Computed values

Crystal & Space group & Case & Functional & Result & expt. \\
\hline
CaAuAs & P63mc & - & PET-OMAD-S (machine-learned potential) & VRH shear modulus G 31.84 GPa; polycrystalline Young's modulus (Hill) 81.74 GPa; C11 150.8 GPa; C12 76.90 GPa; C13 28.74 GPa; C33 67.05 GPa & - \\
cubic Sn-Pd-Cu compound SnPd$_{2}$Cu & Fm$\bar{3}$m & - & HSE06 & enthalpy of formation -0.57 eV atom⁻¹ & - \\
rhombohedral zinc hafnium sulfide ZnHfS$_{3}$ & R$\bar{3}$c & - & r2SCAN+D3(BJ)-ATM & static relative permittivity 34.1 & - \\
monoclinic yttrium niobium selenide YNbSe$_{4}$ & C2/c & +1% biaxial strain in the (010) plane & r²SCAN & longest Nb bond length in the first coordination shell 2.725 Å; (010) out-of-plane strain -0.866 % & - \\
monoclinic Fe$_{6}$Co$_{3}$SiGe$_{2}$ & C2/m & - & HSE12s & net magnetic moment μ 2.08 μB per atom & - \\
tetragonal AgAlSiS$_{4}$ & I$\bar{4}$ & -0.5% biaxial strain in the (001) plane & r²SCAN & (001) out-of-plane strain 0.623 % & - \\
FeB-type HfSi & Pnma & - & PET-OMat-S (machine-learned potential) & enthalpy of formation -0.81 eV atom⁻¹ & formation enthalpy = -142 kJ/mol (298 K) \\
rhombohedral ZnSiN$_{2}$ & R$\bar{3}$m & -0.5% uniaxial strain along [11-20] & LDA & calculated lowest direct bandgap 2.733 eV & - \\
tetragonal strontium gold copper germanide SrAuCuGe$_{2}$ & I$\bar{4}$m2 & - & LDA & average volume per atom 19.0 Å³ per atom & - \\
BSi2P & I-42d & - & AM05 & lowest zone-centre optic mode frequency (negative when imaginary) 196.3 cm^-1 & - \\
orthorhombic zirconium nickel oxide Zr$_{3}$NiO & Cmcm & - & r²SCAN & lattice constant a 3.335 Å; length of lattice vector b 10.95 Å; unit cell dimension c 8.786 Å; density ρ 7.215 g/cc; average distance from each atom to its closest neighbor 2.366 Å; O–neighbour distance averaged over the 6 closest atoms 2.297 Å & - \\
orthorhombic ordered Cd$_{0.125}$Zn$_{0.875}$Se$_{0.25}$Te$_{0.75}$ & Pmm2 & - & PBEsol & lowest zone-centre optic mode frequency (negative when imaginary) 30.63 cm^-1 & - \\